First-principles data

Ni2AgIn2, (0001) film, about 10 Å thick (on the ordered crystal's own axes), with Bi for the outermost In; r²SCAN; work function: 4.1 eV
Ni2Ti2GeSi (Pmc21), (010) slab, 14.0 Å thick layer; LDA; work function: 3.9 eV
NiMoB2, slab model of the (001) surface, roughly 13 angstroms thick, using the ordered phase's crystallographic axes, outermost nickel atoms replaced by platinum; r²SCAN; work function: 5.1 eV
AlCo6Fe5 (Immm), (001) slab, 11.9 Å thick layer; GGA-PBEsol; work function: 5.1 eV
Al2Co2Ti, slab model of the (100) surface, approximately 11 Å thick; GGA-PBEsol; work function: 3.9 eV
AlB2 (P6/mmm), (10-11) surface, 6.1 Å film; HISS; work function: 4.5 eV
AlCo4W (P-3m1), (10-10) slab, 12.0 Å thick layer; r2SCAN+rVV10; work function: 4.6 eV
TaW6 (I4/mmm), (101) surface, 9.4 Å film; r²SCAN; work function: 4.0 eV